TiWRu2 in Pmma, no. 51 was studied in DFT (PBE), where its density of states within about 0.2 eV of the Fermi energy equals 0.603 states/eV per atom.